DFT results

With rev-vdW-DF2, we obtain for atomic C on Mo(110) a net Bader charge on the adsorbate of -1.30 e, a work function change on adsorption (one adsorbate per 1.12 nm²) of 0.06 eV and a highest harmonic wavenumber of the adsorbate of 748 cm-1.